First-principles data

orthorhombic Ru2 Si1 Zn1 in Cmcm, No. 63 | r²SCAN | Im ε_inter at ħω = 3 eV 13 | Im ε_inter at ħω = 5 eV 6.5